Task: estimate the r2SCAN meta-GGA result for Zn at the Σ5 (310)[001] symmetric tilt grain boundary in fcc Al (one solute atom per 1.01 nm²) (remark: not checked against measurements).
Answer: surface segregation energy from a substitutional site in bulk Al, solute at its most stable site on either fracture surface (negative if bound) -0.32 eV

Q: What does r2SCAN ΔSCF on r2SCAN+rVV10 geometries give for an O atom (bonded to C) of intact adsorbed CO on bare GaN(10-10) (coverage 1.01 per nm²) (remark: its lab check passed, but had no case like this)?
A: The O 1s BE (vs. E$_{vac}$ of the adsorbate-free surface, one-point calibration to experiment) is 535.91 eV.

Task: estimate the r2SCAN+rVV10 result for a C atom (in C2H6N; bonded to 3 H and N; C-N 1.45 Å) of reacted HfCp(NMe2)3 (split into C9H17HfN2 (on Al and N) and C2H6N (on Al)) on bare AlN(10-10) surface (surface concentration Γ = 0.59 nm⁻²) (remark: other products may be lower).
Answer: shortest C-H bond distance 1.09 Å, maximum C–H bond length 1.10 Å and height above the topmost non-hydrogen atom of the adsorbate-free surface 2.8 Å

Q: What does HSE06 + one-dimensional multiphonon theory give for a C–C defect pair (C$_\text{Si}$–C$_\text{Si}$) in β-Si$_{3}$N$_{4}$ (total magnetization (μB): 0 for q = 0, 1 for q = -1, metastable minimum for q = -1) (remark: one charge is never the lowest (negative U); the pair isn't bound at some charges; other routes probably dominate; such values missed their lab check badly, and real capture can be far faster)?
A: The hole capture cross section by direct multiphonon emission at 300 K for the defect in charge state -1 is 3e-23 cm², the hole capture cross section by direct multiphonon emission at 150 K for the defect in charge state -1 is 3e-23 cm², the hole capture cross section by direct multiphonon emission at 450 K for the defect in charge state -1 is 8e-23 cm², the direct multiphonon rate coefficient for hole capture at T = 300 K into the defect with initial charge q = -1 is 3.5e-16 cm³/s and the thermal activation energy of σ$_{p}$ near 300 K, hole capture by the defect in charge state -1 is 0.03 eV.

Q: What does r2SCAN with half a core hole give for an O atom (neighbours Ga at 1.82 Å (which has 4 O), In at 2.17 Å (6 O), Ga at 2.24 Å (5 O); 3.92 Å from the defect) at an O vacancy (charge +2; the missing O was bonded to 2 Ga and 1 Zn; nearest metals Ga at 2.2 Å, Zn at 2.5 Å, Ga at 2.9 Å, Ga at 3.0 Å and Ga at 3.2 Å) in amorphous In-Ga-Zn-O (In:Ga:Zn = 1:4:1) (remark: such values missed their lab check; a learned potential made the glass; includes a lasting rearrangement of the glass)?
A: The change in oxygen K-edge X-ray absorption onset energy from that of the same atom without the defect is -1.32 eV and the defect-induced shift of the same atom's O K-edge absorption centroid is -0.30 eV.

Q: What does BEEF-vdW on rescaled rev-vdW-DF2 geometries give for a layer of atomic O on the Si-terminated C49-TiSi2(021) surface (axes a < c < b, 4.9 O atoms/nm²) (remark: the same calculation in rev-vdW-DF2 missed its lab check on pure metals; the real surface would probably be partly covered by its own adatoms)?
A: The per-O average adsorption energy relative to gaseous H$_{2}$O minus gaseous H$_{2}$, negative if exothermic is -1.21 eV.

Q: What does r2SCAN meta-GGA give for hexagonal AlN (P63mc) in which Ge substitutes for 1.39% of the Al (dopant concentration 6.7×10²⁰ cm⁻³) (non-SOC calculation, ordered array of neutral impurities, host at its undoped r2SCAN lattice constants) (remark: not checked against measurements)?
A: The calculated mean energy of the minority-spin Ge s level in the gap (above the valence band edge) is 4.67 eV, the calculated bottom of the minority-spin Ge s level in the gap (above the valence band edge) is 4.45 eV, the calculated top of the minority-spin Ge s level in the gap (above the valence band edge) is 4.73 eV, the filling of the minority-spin Ge s level in the gap is 0.0 % and the share on Ge of the minority-spin Ge s level in the gap is 33 %.

Task: estimate the RPBE on rescaled PBEsol geometries result for a free-standing 1.19 nm thick (0001) film of Co [P63/mmc] (6 atomic layers, with 9.6 N atoms/nm² adsorbed in an ordered layer on the top face).
Answer: DOS at E$_{F}$ per conductor atom 1.02 states/(eV atom)